Calculated properties

crystal & space group & case & method & remark & surface formation energy [J/m²] \\
\hline
CrRh$_3$ intermetallic & Pm$\bar{3}$m, No. 221 & (3 1 1) facet, 6.8 Å film & PET-OMat-S (machine-learned potential) & - & 2.50 \\
calcium silver antimonide CaAgSb & Pnma, No. 62 & (0 1 0) facet, 6.8 Å film & HSE12 & doubtful: it includes the strain energy of another functional's geometry & 0.76 \\
ordered BeHg$_{0.5}$Zn$_{0.5}$Se$_2$(0 1 0) slab & Cm, No. 8 & 5.8 Å film & HSE06 & - & 0.26 \\
Bi$_2$SeO$_6$(1 1 0) slab & Ccce, No. 68 & 8.0 Å film & r2SCAN & - & 0.28 \\
CsH$_2$N(1 1 0) slab & P2$_1$/m, No. 11 & 9.6 Å film & r2SCAN & - & 0.07 \\
Zr2Ni2In & Cmmm & (110) surface, 15.0 Å film & r2SCAN+rVV10 & - & 2.28 \\
zirconium gold carbide Zr$_3$AuC & Cmcm, No. 63 & (1 1 0) facet, 12.9 Å film & HSE06 & doubtful: it includes the strain energy of another functional's geometry & 2.11 \\
Hf$_3$NbAl$_2$ intermetallic & P$\bar{3}$m1, No. 164 & (11$\bar{2}$0) facet, 9.5 Å film & vdW-DF-cx & doubtful: it includes the strain energy of another functional's geometry & 2.20 \\
CuPt-ordered In$_{0.5}$Ga$_{0.5}$Sb(11$\bar{2}$0) slab & - & 6.7 Å film & PET-OMAD-S (machine-learned potential) & - & 0.45 \\
3R-ScAgO$_2$(11$\bar{2}$0) slab & - & 9.6 Å film & WC & doubtful: it includes the strain energy of another functional's geometry & 1.05 \\
ScPdP & Pnma & (010) surface, 7.6 Å film & PET-MAD-S 1.6 (machine-learned potential) & - & 1.83 \\
SrAuBi intermetallic & P$\bar{6}$m2, No. 187 & (11$\bar{2}$0) facet, 14.3 Å film & PET-OMat-S (machine-learned potential) & - & 0.49 \\
Po & R-3m & (10-10) surface, 9.6 Å film & PET-MAD-S 1.6 (machine-learned potential) & - & 0.31 \\
Ca$_3$Mg$_2$In$_3$ intermetallic & Immm, No. 71 & (1 0 0) facet, 11.7 Å film & PBEsol & - & 0.95 \\
Co$_3$CuAl$_4$ intermetallic & P4/mmm, No. 123 & (1 1 0) facet, 10.0 Å film & MACE-MPA-0 (machine-learned potential) & - & 1.78 \\
MgRuNiAl intermetallic & F$\bar{4}$3m, No. 216 & (1 1 0) facet, 16.8 Å film & optB86b-vdW & doubtful: it includes the strain energy of another functional's geometry & 2.07 \\